Calculated properties

the reactant complex of the gas-phase protolysis TaH3Cp2 + HI → TaH2Cp2I + H2 (singlet) was studied in ωB97M-V//ωB97X-D3(BJ) (remark: not checked against measurements), where its enthalpy change from the free reactants at 298 K equals -23.3 kJ/mol.
the gas-phase adduct of Ga(OH)<sub>2</sub>F with H<sub>2</sub>O preceding protonolysis to Ga(OH)<sub>3</sub> and HF (singlet) was studied in ωB97M-V//ωB97X-D3(BJ) (remark: not checked against measurements), where its enthalpy change from the free reactants at 298 K equals -78.6 kJ/mol.
Within PBE0-D3(BJ)//ωB97X-D3(BJ), an intermediate of the gas-phase ligand exchange MoHCp(CO)3 + AlCl3 → MoHCl(CO)3 + AlCpCl2 (singlet, with both the old and the new bonds) (remark: not checked against measurements) is found to have an enthalpy change from the free reactants at 298 K of 9.2 kJ/mol.
Within PW6B95-D3(BJ)//ωB97X-D3(BJ), an intermediate of the gas-phase oxidative addition MoHCp(CO)2 + CH4 → MoH2(CH3)Cp(CO)2 (singlet, with both the old and the new bonds, off the path) (remark: not checked against measurements) is found to have an enthalpy change from the free reactants at 298 K of -41.8 kJ/mol.
Within PBE0-D3(BJ)//ωB97X-D3(BJ), the reactant complex of the gas-phase abstraction Ti(N(CH3)2)2Cl2 + CH3 → Ti(CH3NCH2)(N(CH3)2)Cl2 + CH4 (doublet) (remark: not checked against measurements) is found to have an enthalpy change from the free reactants at 298 K of -6.3 kJ/mol.
Within r²SCAN-D4//ωB97X-D3(BJ), the product complex for the gas-phase ligand-exchange reaction MoOCl<sub>4</sub> + Ga(CH<sub>3</sub>)<sub>3</sub> → MoO(CH<sub>3</sub>)Cl<sub>3</sub> + Ga(CH<sub>3</sub>)<sub>2</sub>Cl (singlet) (remark: not checked against measurements) is found to have an enthalpy change from the free reactants at 298 K of -112.0 kJ/mol.
the product complex of the gas-phase abstraction Cu(iPr-amd) + NH2 → Cu(CH3CH(CH3)NC(CH3)NC(CH3)CH3) + NH3 (doublet; iPr-amd: N,N'-diisopropylacetamidinate) was studied in ωB97M-V//ωB97X-D3(BJ) (remark: not checked against measurements), where its enthalpy change from the free reactants at 298 K equals -213.0 kJ/mol.
the product complex in the GaF<sub>2</sub> + GeH<sub>3</sub>F abstraction channel of the gas-phase GaF<sub>3</sub> + GeH<sub>3</sub> reaction (doublet) was studied in PBE0-D3(BJ)//ωB97X-D3(BJ) (remark: not checked against measurements), where its enthalpy change from the free reactants at 298 K equals -77.7 kJ/mol.